Computed values

compound	system	method	remark	result
w-SiC with a 180° domain wall on (11-20)	the armchair inversion boundary	r²SCAN+rVV10	-	mean bond distance around Si atoms in the domain interior 1.885 Å; average length of the bonds formed by Si at the domain boundary 1.875 Å; ⟨d(Si)⟩, saddle point of wall motion 1.870 Å
Si-substituted anatase TiO2 (3 Si on Ti sites per 8 formula units)	one quasi-random cell, stress-free, space group P2	r²SCAN+rVV10	not checked against measurements	mean silicon–ligand distance 1.795 Å; effective coordination number of Si 6; mean titanium–ligand distance 1.934 Å; effective coordination number of Ti 5.9